Simulation summary

[r²SCAN] O vacancy with added Cl near the interface of SiO2 on Si0.75Ge0.25(001) strained to Si, within Si0.75Ge0.25, 0.3 Å from interface no. 1 (remark: one site in one model; the same calculation in HSE06 missed its lab check): (+1/-1) charge transition level above the VBM of Si0.75Ge0.25 = 0.56 eV
[TASK] O vacancy with added N near the interface of HfO2/SiO2 on Si0.75Ge0.25(001) strained to Si, 0.1 Å deep in amorphous SiO2, taking interface 1, its contact with the top (001) face of Si0.75Ge0.25, as the origin (remark: one site in one model; the same calculation in HSE06 missed its lab check): (0/-1) charge transition level above the VBM of Si0.75Ge0.25 = 0.08 eV
[TASK] B on Si's site with added H near the interface of pseudomorphic Si0.75Ge0.25 on Si(001), 3.4 Å into the Si0.75Ge0.25 from interface 1 (remark: one site in one model; a metastable level in HSE06; the passivant doesn't stay bonded at the defect; its rebonding leaves an atom further out short of a bond; the same calculation in HSE06 missed its lab check): (-1/-2) charge transition level above the VBM of Si0.75Ge0.25 = 0.27 eV